Calculated properties

Calculations on Ba₂ZrGeO₆ [Fm-3m, cubic] with HSE06 yield a calculated E_g^dir of 5.65 eV. Calculations on SrMg₂Si₂O₇ [Cmcm, orthorhombic] with HSE06 yield a calculated E_g^dir of 6.21 eV, a volumetric mass density of 3.13 g/cm^3 and an energy relative to competing phases of 15 meV/atom. With HSE06, we obtain for KMgBr₃ [R3m, rhombohedral] a calculated E_g^dir of 4.75 eV and a volumetric mass density of 2.95 g/cm^3. Calculations on RbTlSe₂ [I-4m2, tetragonal] with HSEsol yield a calculated E_g^dir of 1.14 eV, a calculated E_g^SOC of 1.03 eV, a volumetric mass density of 5.99 g/cm^3 and an energy relative to competing phases of 36 meV/atom. With r²SCAN+rVV10, we obtain for SiC₂F₅ [P-1, triclinic] a calculated E_g^dir of 0.70 eV. Calculations on NaAlS₂ [I-42d, tetragonal] with HSE06 yield a calculated E_g^dir of 4.79 eV. Calculations on CsIr(PO₄)₂ [C2/m, monoclinic] with HSE06 yield a calculated E_g^dir of 1.52 eV and a volumetric mass density of 4.56 g/cm^3. Calculations on BaGd₂ZnS₅ [I4/mcm, tetragonal] with PBE yield a calculated E_g^dir of 1.06 eV. Calculations on Rb₂ThI₆ [Fm-3m, cubic] with HSEsol yield a calculated E_g^dir of 3.81 eV, a volumetric mass density of 4.59 g/cm^3 and an energy relative to competing phases of 27 meV/atom. Calculations on Zr₂TiVO₈ [I-42m, tetragonal] with HSE06 yield a calculated E_g^dir of 2.14 eV. With r²SCAN, we obtain for Li₂TiSe₃ [C2/m, monoclinic] a calculated E_g^dir of 0.82 eV. Calculations on Co4I3Br9 [P1] with HSE06 yield a calculated E_g^dir of 2.66 eV and a calculated E_g^SOC of 2.30 eV.